First-principles data

Within DFT (r2SCAN), a CaZnBiF(100) slab in P4/nmm (d$_{slab}$ = 6.3 Å) is found to have a mean distance to the nearest neighbour of 2.463 Å, a distance between the film's outermost nuclei of 5.139 Å and a shortest distance between two atoms of 2.188 Å.
Bi3Sb3Se4Te5 in P1 was studied in PBE+D3(BJ), where its calculated gap between filled and empty levels equals 0.082 eV.